{"compound": "HgCd3Se2Te2", "space_group": "Cmm2", "method": "DFT (r2SCAN)", "mass density [g/cm3]": 6.156, "mean NN distance [Å]": 2.713, "lattice parameter a [Å]": 9.000, "unit-cell edge length b [Å]": 9.002, "unit cell dimension c [Å]": 6.333, "mean bond length between the Hg site and its 4 nearest neighbours [Å]": 2.769}